Simulation summary

crystal, symmetry, case, functional, remark, result
beta-LiVPO5, -, -, revTPSS, doubtful: it includes the strain energy of another functional's geometry, formation energy per atom -2.3 eV atom⁻¹
WCr4Al, F-43m, -, WC, -, calculated energy band gap 0.0 eV
Hf2Ti2In, Pmmm, "+2% biaxial strain in the (001) plane, other dimensions held", HLE17, -, density of electronic states g(E) within roughly 0.2 eV on either side of the Fermi level 1.302 states/eV per atom
Au2AlFeO4, R-3m, -, HISS, -, total magnetic moment per atom 0.6 μB/atom
tetragonal RuNi2Pt2Pd, I4mm, -, r2SCAN, -, total magnetic moment per atom 0.3 μB/atom
orthorhombic Hg3CdS4, Amm2, -, SOGGA11, -, atomic volume 29 Å³ per atom
Ti5WRu4, P4/mmm, at 8 GPa, r2SCAN, -, atomic volume 14 Å³ per atom
trigonal Eu2GeN2O2, P-3m1, -, SevenNet-0 (machine-learned potential), without LO-TO splitting, highest Γ-point phonon frequency 811 cm⁻¹
Y2C3N6, C2/m, -1% uniaxial strain along [010], PBEsol, doubtful, hole eff. mass (directional harmonic avg.) 1.444 mₑ
orthorhombic Na8AgAuBr6, Immm, -, PBEsol, -, formation energy per atom -1.2 eV atom⁻¹
monoclinic La2MnIr2, C2/m, -, PBEsol, -, formation energy per atom -0.5 eV atom⁻¹
trigonal CaAg2Se2, P-3m1, -, PET-OMAD-S (machine-learned potential), -, atomic volume 22 Å³ per atom